Calculated properties

[rev-vdW-DF2] SnCdTe2 [P-6m2], at 2 GPa: density of electronic states g(E) within roughly 0.2 eV on either side of the Fermi level = 0.358 states/eV per atom